Calculated properties

tetragonal ScIn3S6 in I41/amd, no. 141 | HSE06 hybrid DFT | computed smallest direct gap: 1.85 eV | computed E_g (with SOC): 1.77 eV
orthorhombic PbTcO3 in Imma, no. 74 | r2SCAN meta-GGA | computed smallest direct gap: 1.44 eV
triclinic Ba4Au7ScF32 in P1, no. 1 | HSE06 hybrid DFT | computed smallest direct gap: 4.44 eV | computed E_g (with SOC): 4.27 eV
triclinic ScSeS in P-1, no. 2 | HSE06 hybrid DFT | computed smallest direct gap: 1.86 eV